First-principles data

Task: estimate the PBEsol result for intermetallic TiNbAu8 [#83].
Answer: density of states N(E) averaged over approximately E_F ± 0.4 eV 0.748 states/eV per atom, spin polarisation near the Fermi level 11.60 %, G_Hill 37.48 GPa, VRH Young's modulus 105.2 GPa, maximum zone-centre phonon frequency ω_max of the modelled cell 207.5 cm⁻¹ and largest on-site spin moment 0.287 Bohr magnetons

Q: What does HSE06 give for a Mo atom occupying a Cu lattice site (MoCu) in Cu3Au-type PtCu3 (sublattice concentration 1/24)?
A: The density of states N(E) averaged over approximately E_F ± 0.4 eV is 0.241 states/eV per atom.

Task: estimate the LDA result for a neutral Hf monovacancy (VHf) (next to 4 C and 2 N) in Hf8C5N3 [#166] (32-atom supercell, referenced to the pure elements) (remark: doubtful: it includes the strain energy of another functional's geometry).
Answer: ΔE_f 7.46 eV

Q: What does r2SCAN give for intermetallic YRuCo2Ga4 [#166]?
A: The density of states N(E) averaged over approximately E_F ± 0.4 eV is 0.539 states/eV per atom.

Task: estimate the LDA result for the AlB2As3 (100) surface [#119] (8.9 Å thick film) (remark: doubtful: it includes the strain energy of another functional's geometry).
Answer: surface energy per unit area 1.15 J m⁻²

Task: estimate the r2SCAN result for Sc5In3C4S4 [#8].
Answer: energy of mixing ΔE_mix (reference states: Sc2CS and In2CS, both in space group R-3m) 12.21 meV per atom

Task: estimate the r2SCAN result for N substituting for O (site 3 of 8) in NbTi3O8 [Cm] (1 in 24).
Answer: substitution energy 2.55 eV

Task: estimate the BEEF-vdW result for the (100) surface of MnFe2Ni [I4/mmm] (5.2 Å film) (remark: doubtful).
Answer: electron work function 4.63 eV